First-principles data

Q: What does PBE0-D3(BJ)/SMD//B3LYP-D4 give for the aqueous cleavage of the Si-O bond of Si(CH3)3-OSiH3 (a cluster model of a low-k organosilicate) by water (helped by NH3) (3 further explicit waters, etchant at 1 mol/L, an alternative to the lowest path found, associative path) (remark: this method missed its lab check)?
A: The activation free energy at 25 °C (largest rise from the reactants or any earlier minimum) is 97.0 kJ/mol.

Task: estimate the HSE06 on r2SCAN geometries result for an O atom (neighbours Ga at 1.83 Å (which has 4 O), Ga at 1.95 Å (5 O), In at 2.21 Å (6 O); 3.92 Å from the defect) at an O vacancy (charge 0; the missing O was bonded to 2 In, 1 Ga and 1 Zn; nearest metals Zn at 1.5 Å, In at 1.9 Å, Ga at 2.5 Å, In at 2.6 Å and Zn at 3.1 Å) in amorphous In-Ga-Zn oxide (In:Ga:Zn = 2:1:2) (remark: such values missed their lab check; a learned potential made the glass; the sign means little, as η is near 1).
Answer: ¹⁷O quadrupole coupling C_Q (eQV_zz/h) 4.35 MHz and quadrupolar asymmetry 0.99

Q: What does HSE give for a vacancy of C in 3C-SiC [F-43m] (in its lowest form at each charge) (remark: not checked against measurements)?
A: The (1+/0) level relative to the valence band maximum is 1.78 eV, the pressure coefficient of the (+1/0) transition level relative to the valence band maximum is -5 meV/GPa and the d(EC − ET)/dp, +1/0 level is 3 meV/GPa.

Task: estimate the ωB97M-V//r2SCAN+rVV10 result for an inhibitor layer of 1,2,4-triazole (bound by triazole + OH* → C2H2N3* + H2O) on methylated a-SiO2 representing SiOCH, with surface densities of 2.8 nm⁻² for Si-CH3 and 1.4 nm⁻² for OH (A = 1.45 nm² per cell) (remark: r2SCAN+rVV10 missed its lab check on layers' densities and losses; another form might fill its gaps; one patch of a glass that a learned potential made; the slab may have a lower form; this layer may not form).
Answer: differential reaction energy per molecule between coverages of 0 and 0.7 nm⁻² 0.29 eV and differential reaction energy per molecule between coverages of 0.7 and 1.4 nm⁻² 1.47 eV

Task: estimate the r²SCAN result for the interstitial-interstitial C–N complex in iridium [Fm-3m] (pair at 4.19 Å in a cell of 108 lattice sites, no bridging host atoms, 6 Ir in the first shell of C, 4 in that of N) (remark: not checked against measurements; may not be converged with the cell's size).
Answer: pair binding energy (positive when binding is favorable) 0.053 eV

Q: What does GGA-PBEsol give for α-PbO2-type TiO2 with 2 Pb for Ti and 2 O vacancies in 8 formula units (lowest arrangement found, stress-free) (remark: the same calculation in r2SCAN+rVV10 missed its lab check; the rutile cell is probably only metastable; the rutile cell is partly reconstructed; the α-PbO2-type cell is probably only metastable; the α-PbO2-type cell is partly reconstructed; these methods wrongly put other TiO2 phases below rutile; the α-PbO2-type cell's phonons weren't tested)?
A: The ΔE vs. rutile is -52.5 meV per formula unit.

Task: estimate the r²SCAN result for 4H-SiC:Al (P63mc, [Al] = 1.0×10²¹ cm⁻³, 2.08% of C sites) (periodic array of neutral dopants, site beside 4 Si (hexagonal), at the undoped r2SCAN lattice, a competing form, moved to the site beside 4 Si (quasi-cubic), site symmetry 3m) (remark: not checked against measurements).
Answer: excess energy over the preferred structure with the dopant on a site of 3m symmetry 0.01 eV, average first-shell distance around aluminum 2.202 Å, shortest bond length around Al 2.194 Å, maximum nearest-neighbor (NN) distance d_max of Al 2.205 Å, displacement of the Al atom from its ideal lattice site 0.03 Å and supercell magnetic moment per dopant atom 1 μB

Q: What does CCSD(T)//ωB97X-D3(BJ) give for the gas-phase dissociative ionization e⁻ + ZrCl3(OSiH3) → ZrCl3 + SiH3O⁺ (rearranged) + 2 e⁻ (remark: not checked against measurements)?
A: The thermochemical threshold Eth(0 K) is 11.97 eV.

Task: estimate the DFT-LDA result for Hf-alloyed SrTiO3 perovskite with 3 Hf on the Ti sublattice per 8 formula units (monodomain at 0 K and constant strain, one unstressed quasi-random configuration, SG P1, pseudocubic lattice parameters a ≤ b ≤ c) (remark: the same calculation in r2SCAN+rVV10 missed its lab check; seems to include a switch that may be irreversible; the cell is polar, so this may be a frozen ferroelectric's response; omits the quantum motion that keeps real SrTiO3 non-polar).
Answer: ΔD/(ε0 ΔE) along b between E = ±1 MV/cm 170, induced polarization along b at 1 MV/cm (stiffer sense) 6.14 μC/cm2, energy storage density at 1 MV/cm along b, in the stiffer direction 2.80 J/cm³, P(1 MV/cm) − P(0) along the softer sense of b 23.78 μC/cm2 and stored energy density at 1 MV/cm along the b axis for the softer field polarity 5.64 J/cm³

Q: What does r²SCAN give for polar orthorhombic (Pca21) ZrO2 with Ce on 6.25% of the cation sites, with the dopants filling adjacent cation planes in turn, normal to the polar phase's c axis (stress-free, Zr30Ce2O64 cell, single domain, axis 1 the long one and 3 along the polarization as counted from fluorite) (remark: not checked against measurements)?
A: The piezo coefficient d33 is -2.2 pm/V, the piezo coefficient d31 is -3.8 pm/V, the piezo coefficient d32 is -3.1 pm/V, the piezo coefficient d15 is -3.4 pm/V, the piezo coefficient d24 is 8.8 pm/V and the effective d33,f of a film clamped by its substrate, along c is -4.33 pm/V.

Task: estimate the r2SCAN+rVV10 result for the reaction HfBr2* + 2 F* → HfF2Br2(g) at the added Hf atom (originally bonded to 6 F) on HfF4(100) with one added HfF4 unit (surface area of 1.52 nm² per cell) (remark: not checked against measurements).
Answer: etch product desorption energy 1.94 eV

Task: estimate the DD-PBE0 on HSE06 geometries result for germanium incorporated on the nitrogen sublattice (Ge_N) in gallium mononitride (charge +2, spin 3/2, about C3v symmetry, nucleus: Ga with 3 N at 1.90 Å and 1 Ge at 2.41 Å, 2.41 Å from the atom with the most spin).
Answer: nuclear quadrupole coupling constant (NQCC) of gallium-69 57.1 MHz and integrated spin magnetization in the atom's Voronoi volume 0.110 electrons